{"formula": "initially bare anatase TiO2(001), after adsorbing 1.6 HBr per nm²", "case": "1.28 nm² cell", "xc": "r2SCAN+rVV10", "remark": "a rebuilt layer, which a real surface needn't reach; from a provisional projection; the starting surface has a lower form", "initial mean ICOHP of intact O–Ti backbonds, surface O later bonded to 1 added H [eV]": -2.69, "⟨ICOHP⟩ of intact O–Ti backbonds, after modification, surface O with 1 added H [eV]": -6.98}